Simulation summary

[LAK on r²SCAN geometries] In-Ga-Zn oxide (amorphous, 3:2:1 metal atomic ratio), In atom (bonded to 5 O; 3.95 Å from the defect) at an O vacancy with one H 6.8 Å away (charge +1; as H on metal; the missing O was bonded to 2 In, 1 Ga and 1 Zn; the metals nearest to the vacant site are Zn at 1.9 Å, In at 1.9 Å, Ga at 2.3 Å, In at 2.5 Å and In at 3.4 Å) (remark: such values missed their lab check, which had only other elements; a learned potential made the glass; includes a lasting rearrangement of the glass): C_Q (e²qQ/h) of ¹¹⁵In = -158 MHz
[r2SCAN meta-GGA] amorphous InGaO_x (In/Ga = 1/1), In atom (bonded to 6 O at 2.05 to 2.43 Å) (the higher in coupling of 2 such), defect-free, quenched sample 7 (remark: such values missed their lab check, which had only other elements; a learned potential made the glass): C_Q (e²qQ/h) of ¹¹⁵In = -202 MHz, EFG asymmetry parameter η = 0.65
[r2SCAN meta-GGA] In-Ga-Zn oxide (amorphous, 1:1:4 metal atomic ratio), In atom (with a share of the trapped electrons; neighbours O at 2.08, 2.09 and 2.12 Å; nearest metal In at 2.77 Å; 3.54 Å from the defect) at interstitial H (charge -1; as a hydroxyl; nearest metals Zn at 2.5 Å, Zn at 2.5 Å, In at 2.7 Å, Zn at 2.7 Å and Zn at 2.8 Å) (remark: such values missed their lab check, which had only other elements; a learned potential made the glass; metals trap two of the electrons, and in HSE06 such forms are almost never as stable as charge +1; includes a lasting rearrangement of the glass): C_Q (e²qQ/h) of ¹¹⁵In = -197 MHz, EFG asymmetry parameter η = 0.68
[LAK on r²SCAN geometries] In-Ga-Zn oxide (amorphous, 5:1:6 metal atomic ratio), In atom (bonded to 6 O; to 5 O without the defect; 3.72 Å from the defect) at an O vacancy (charge +2; the missing O was bonded to 3 In and 1 Ga; nearest metals In at 2.4 Å, In at 2.5 Å, Ga at 2.6 Å, In at 2.8 Å and Zn at 3.4 Å) (remark: such values missed their lab check, which had only other elements; a learned potential made the glass): C_Q (e²qQ/h) of ¹¹⁵In = 257 MHz
[r2SCAN meta-GGA] amorphous InZnO_x (In/Zn = 2/1), In atom (bonded to 5 O at 2.12 to 2.25 Å), defect-free, quenched sample 4 (remark: such values missed their lab check, which had only other elements; a learned potential made the glass): C_Q (e²qQ/h) of ¹¹⁵In = 191 MHz, EFG asymmetry parameter η = 0.32
[HSE06 on r²SCAN geometries] In-Ga-Zn oxide (amorphous, 10:1:1 metal atomic ratio), In atom (bonded to 6 O; 3.35 Å from the defect) at an O vacancy with one H 2.1 Å away (charge -1; as H on metal; the missing O was bonded to 3 In and 1 Zn; the metals nearest to the vacant site are In at 1.6 Å, In at 1.8 Å, Zn at 2.4 Å, In at 2.8 Å and In at 3.5 Å) (remark: such values missed their lab check, which had only other elements; a learned potential made the glass; it may ionize in a larger cell; metals trap two of the electrons, and in HSE06 such forms are almost never as stable as charge +1): C_Q (e²qQ/h) of ¹¹⁵In = -251 MHz
[r2SCAN meta-GGA] In-Ga-Zn oxide (amorphous, 1:2:1 metal atomic ratio), In atom (bonded to 5 O at 2.05 to 2.28 Å), defect-free, quenched sample 7 (remark: such values missed their lab check, which had only other elements; a learned potential made the glass): C_Q (e²qQ/h) of ¹¹⁵In = -84 MHz, EFG asymmetry parameter η = 0.30
[LAK on r²SCAN geometries] amorphous form of In2O3, In atom (bonded to 6 O; to 5 O without the defect; 2.93 Å from the defect) at interstitial H (charge -1; as a hydroxyl; nearest metals In at 2.4 Å, In at 2.5 Å, In at 2.7 Å, In at 2.9 Å and In at 2.9 Å) (remark: such values missed their lab check, which had only other elements; a learned potential made the glass; it may ionize in a larger cell; metals trap two of the electrons, and in HSE06 such forms are almost never as stable as charge +1; includes a lasting rearrangement of the glass): C_Q (e²qQ/h) of ¹¹⁵In = 155 MHz
[LAK on r²SCAN geometries] In-Ga-Zn oxide (amorphous, 2:1:1 metal atomic ratio), In atom (neighbours O at 2.09, 2.12, 2.17 and 2.25 Å; H at 1.79 Å; nearest metal Ga at 2.90 Å; 1.79 Å from the defect) at an O vacancy holding one H (charge -1; as H on metal; the missing O was bonded to 1 In, 2 Ga and 1 Zn; nearest metals Ga at 1.6 Å, Ga at 1.6 Å, Zn at 2.1 Å, In at 2.1 Å and In at 3.7 Å) (remark: such values missed their lab check, which had only other elements; a learned potential made the glass; it may ionize in a larger cell; metals trap two of the electrons, and in HSE06 such forms are almost never as stable as charge +1): C_Q (e²qQ/h) of ¹¹⁵In = -243 MHz, EFG asymmetry parameter η = 0.86
[r2SCAN meta-GGA] amorphous In-Ga oxide (In:Ga = 1:2), In atom (bonded to 6 O at 2.08 to 2.25 Å), defect-free, quenched sample 7 (remark: such values missed their lab check, which had only other elements; a learned potential made the glass; the sign means little, as η is near 1): C_Q (e²qQ/h) of ¹¹⁵In = -233 MHz, EFG asymmetry parameter η = 0.93
[r2SCAN meta-GGA] amorphous InZnO_x (In/Zn = 5/1), In atom (bonded to 5 O; 2.64 Å from the defect) at interstitial H (charge +1; as a hydroxyl; nearest metals In at 2.6 Å, In at 2.6 Å, In at 2.6 Å, In at 2.8 Å and Zn at 2.8 Å) (remark: such values missed their lab check, which had only other elements; a learned potential made the glass; includes a lasting rearrangement of the glass): C_Q (e²qQ/h) of ¹¹⁵In = -177 MHz, EFG asymmetry parameter η = 0.70
[HSE06 on r²SCAN geometries] amorphous InGaO_x (In/Ga = 2/1), In atom (bonded to 6 O; 4.00 Å from the defect) at an O vacancy holding two H (charge 0; as two H on metals; the missing O was bonded to 4 In; nearest metals In at 2.2 Å, In at 2.2 Å, In at 2.3 Å, In at 2.4 Å and Ga at 3.7 Å) (remark: such values missed their lab check, which had only other elements; a learned potential made the glass): C_Q (e²qQ/h) of ¹¹⁵In = -217 MHz
[HSE06 on r²SCAN geometries] In-Ga-Zn oxide (amorphous, 2:1:2 metal atomic ratio), In atom (bonded to 5 O at 2.04 to 2.19 Å), defect-free, quenched sample 7 (remark: such values missed their lab check, which had only other elements; a learned potential made the glass): C_Q (e²qQ/h) of ¹¹⁵In = 198 MHz
[HSE06 on r²SCAN geometries] amorphous In-Zn oxide (In:Zn = 1:3), In atom (bonded to 5 O; 2.91 Å from the defect) at interstitial H (charge +1; as a hydroxyl; nearest metals Zn at 2.3 Å, Zn at 2.5 Å, In at 2.6 Å, In at 2.9 Å and Zn at 2.9 Å) (remark: such values missed their lab check, which had only other elements; a learned potential made the glass; includes a lasting rearrangement of the glass): C_Q (e²qQ/h) of ¹¹⁵In = 257 MHz
[LAK on r²SCAN geometries] amorphous InZnO_x (In/Zn = 1/5), In atom (bonded to 5 O; 3.41 Å from the defect) at interstitial H (charge -1; as a hydroxyl; nearest metals Zn at 2.0 Å, Zn at 2.3 Å, Zn at 2.5 Å, Zn at 2.5 Å and Zn at 2.8 Å) (remark: such values missed their lab check, which had only other elements; a learned potential made the glass; it may ionize in a larger cell; metals trap two of the electrons, and in HSE06 such forms are almost never as stable as charge +1): C_Q (e²qQ/h) of ¹¹⁵In = -124 MHz
[HSE06 on r²SCAN geometries] In-Ga-Zn oxide (amorphous, 3:1:1 metal atomic ratio), In atom (bonded to 5 O; 3.88 Å from the defect) at an O vacancy with one H 2.9 Å away (charge -1; as H on metal; the missing O was bonded to 2 In, 1 Ga and 1 Zn; the metals nearest to the vacant site are Ga at 1.4 Å, In at 2.0 Å, In at 2.2 Å, Zn at 2.4 Å and Ga at 3.2 Å) (remark: such values missed their lab check, which had only other elements; a learned potential made the glass; the structure isn't a minimum in HSE06; it may ionize in a larger cell; metals trap two of the electrons, and in HSE06 such forms are almost never as stable as charge +1): C_Q (e²qQ/h) of ¹¹⁵In = 326 MHz
[LAK on r²SCAN geometries] In-Ga-Zn oxide (amorphous, 5:1:3 metal atomic ratio), In atom (bonded to 6 O; 2.62 Å from the defect) at interstitial H (charge -1; as a hydroxyl; nearest metals Zn at 2.6 Å, In at 2.6 Å, Ga at 2.6 Å, Zn at 2.6 Å and Ga at 2.7 Å) (remark: such values missed their lab check, which had only other elements; a learned potential made the glass; it may ionize in a larger cell; metals trap two of the electrons, and in HSE06 such forms are almost never as stable as charge +1; includes a lasting rearrangement of the glass): C_Q (e²qQ/h) of ¹¹⁵In = 159 MHz
[r2SCAN meta-GGA] In-Ga-Zn oxide (amorphous, 1:1:2 metal atomic ratio), In atom (bonded to 4 O at 2.02 to 2.14 Å), defect-free, quenched sample 7 (remark: such values missed their lab check, which had only other elements; a learned potential made the glass): C_Q (e²qQ/h) of ¹¹⁵In = 224 MHz, EFG asymmetry parameter η = 0.84
[HSE06 on r²SCAN geometries] amorphous InGaO_x (In/Ga = 3/1), In atom (bonded to 5 O; to 6 O without the defect; 3.20 Å from the defect) at interstitial H (charge +1; as a hydroxyl; nearest metals Ga at 2.5 Å, In at 2.5 Å, In at 2.6 Å, In at 2.6 Å and In at 3.1 Å) (remark: such values missed their lab check, which had only other elements; a learned potential made the glass): C_Q (e²qQ/h) of ¹¹⁵In = 360 MHz
[HSE06 on r²SCAN geometries] In-Ga-Zn oxide (amorphous, 4:1:1 metal atomic ratio), In atom (bonded to 5 O at 2.07 to 2.44 Å), defect-free, quenched sample 6 (remark: such values missed their lab check, which had only other elements; a learned potential made the glass): C_Q (e²qQ/h) of ¹¹⁵In = 189 MHz
[r2SCAN meta-GGA] amorphous In-Ga oxide (In:Ga = 1:5), In atom (bonded to 5 O; 3.07 Å from the defect) at interstitial H (charge -1; as a hydroxyl; nearest metals Ga at 2.5 Å, In at 2.7 Å, Ga at 2.7 Å, Ga at 2.9 Å and Ga at 2.9 Å) (remark: such values missed their lab check, which had only other elements; a learned potential made the glass; metals trap two of the electrons, and in HSE06 such forms are almost never as stable as charge +1; the sign means little, as η is near 1): C_Q (e²qQ/h) of ¹¹⁵In = 238 MHz, EFG asymmetry parameter η = 0.90
[r2SCAN meta-GGA] amorphous form of InGaZnO4, In atom (bonded to 6 O; 3.74 Å from the defect) at an O vacancy holding one H (charge -1; as H on metal; the missing O was bonded to 3 In and 1 Zn; nearest metals In at 2.1 Å, In at 2.1 Å, In at 2.4 Å, Zn at 2.4 Å and Zn at 3.0 Å) (remark: such values missed their lab check, which had only other elements; a learned potential made the glass; it may ionize in a larger cell; metals trap two of the electrons, and in HSE06 such forms are almost never as stable as charge +1): C_Q (e²qQ/h) of ¹¹⁵In = -196 MHz, EFG asymmetry parameter η = 0.89
[r2SCAN meta-GGA] In-Ga-Zn oxide (amorphous, 2:3:1 metal atomic ratio), In atom (bonded to 5 O at 2.07 to 2.17 Å) (the higher in coupling of 2 such), defect-free, quenched sample 5 (remark: such values missed their lab check, which had only other elements; a learned potential made the glass): C_Q (e²qQ/h) of ¹¹⁵In = 150 MHz, EFG asymmetry parameter η = 0.29
[r2SCAN meta-GGA] amorphous In-Ga-Zn oxide (In:Ga:Zn = 1:4:1), In atom (bonded to 5 O at 2.07 to 2.14 Å), defect-free, quenched sample 6 (remark: such values missed their lab check, which had only other elements; a learned potential made the glass): C_Q (e²qQ/h) of ¹¹⁵In = 247 MHz, EFG asymmetry parameter η = 0.45
[r2SCAN meta-GGA] amorphous InZnO_x (In/Zn = 1/2), In atom (bonded to 6 O; 3.88 Å from the defect) at an O vacancy holding one H (charge -1; as H on metal; the missing O was bonded to 3 In and 2 Zn; nearest metals In at 1.8 Å, Zn at 2.1 Å, In at 2.3 Å, In at 2.8 Å and Zn at 2.9 Å) (remark: such values missed their lab check, which had only other elements; a learned potential made the glass; it may ionize in a larger cell; metals trap two of the electrons, and in HSE06 such forms are almost never as stable as charge +1): C_Q (e²qQ/h) of ¹¹⁵In = -175 MHz, EFG asymmetry parameter η = 0.44
[LAK on r²SCAN geometries] In-Ga-Zn oxide (amorphous, 4:2:3 metal atomic ratio), In atom (bonded to 4 O; to 5 O without the defect; 2.52 Å from the defect) at an O vacancy with one H 2.8 Å away (charge -1; as H on metal; the missing O was bonded to 3 In; the metals nearest to the vacant site are In at 1.9 Å, In at 2.0 Å, In at 2.5 Å, In at 3.1 Å and In at 3.2 Å) (remark: such values missed their lab check, which had only other elements; a learned potential made the glass; metals trap two of the electrons, and in HSE06 such forms are almost never as stable as charge +1): C_Q (e²qQ/h) of ¹¹⁵In = 250 MHz
[HSE06 on r²SCAN geometries] amorphous InZnO_x (In/Zn = 1/1), In atom (bonded to 6 O; 3.23 Å from the defect) at interstitial H (charge -1; as H on metal; nearest metals In at 1.9 Å, In at 2.0 Å, In at 2.6 Å, In at 3.2 Å and In at 3.5 Å) (remark: such values missed their lab check, which had only other elements; a learned potential made the glass; usually not the lowest form at this charge): C_Q (e²qQ/h) of ¹¹⁵In = 239 MHz
[LAK on r²SCAN geometries] In-Ga-Zn oxide (amorphous, 1:3:6 metal atomic ratio), In atom (bonded to 5 O; 2.68 Å from the defect) at two interstitial H from a split H2 (charge 0; as one H on metal and a hydroxyl; the metals nearest to either H are Zn at 1.7 Å, Zn at 1.8 Å, Ga at 2.3 Å, Zn at 2.5 Å and In at 2.7 Å) (remark: such values missed their lab check, which had only other elements; a learned potential made the glass): C_Q (e²qQ/h) of ¹¹⁵In = -195 MHz
[r2SCAN meta-GGA] In-Ga-Zn oxide (amorphous, 3:1:2 metal atomic ratio), In atom (bonded to 7 O; to 6 O without the defect; 3.12 Å from the defect) at interstitial H (charge -1; as a hydroxyl; nearest metals Zn at 2.6 Å, In at 2.8 Å, Ga at 2.8 Å, In at 2.8 Å and Zn at 2.9 Å) (remark: such values missed their lab check, which had only other elements; a learned potential made the glass; it may ionize in a larger cell; metals trap two of the electrons, and in HSE06 such forms are almost never as stable as charge +1; the sign means little, as η is near 1): C_Q (e²qQ/h) of ¹¹⁵In = 210 MHz, EFG asymmetry parameter η = 0.98